First-principles data

At the MACE-MPA-0 (machine-learned potential) level, TaSbO₅ (space group No. 10) shows a cell volume per atom of 12.7 Å3/atom.
According to PBE, Au₆NiK₄Ge₂ (space group No. 166) has a magnetization M of 0.00 Bohr magnetons per atom.
According to PBE+D3(BJ), W2MoVS8 (space group Pmm2) (-2% biaxial strain in the (010) plane) has an a-axis length of 3.088 angstrom, a b of 11.98 angstrom, a c-axis lattice parameter of 5.354 angstrom, a volumetric mass density of 6.461 g/cm^3, a ⟨dNN⟩ of 2.368 angstrom and a distance from vanadium to the closest atom in its first coordination shell of 2.332 angstrom.
According to r²SCAN, Zn₂STe (space group No. 160) (under uniaxial strain of +0.75% in the [0001] direction) has a cell volume per atom of 23.8 Å3/atom.
According to PET-OMat-S (machine-learned potential), Sn₂Cr₄CN (space group No. 164) has an elastic stiffness coefficient c44 of 45.51 GPa.
At the LDA level, Al₂PSb (space group No. 160) shows a lowest zone-centre optic mode frequency (negative when imaginary) of 71.34 cm^-1.
According to LDA, TiSi (titanium monosilicide) (space group No. 65) (ε_biax = +3% in the (001) plane) has a cell volume per atom of 14.3 Å3/atom.
At the LDA (VWN) level, Ga₃InSeS₃ (space group No. 156) shows a directional harmonic mean hole mass ⟨1/mh*⟩⁻¹ of 0.285 m_0.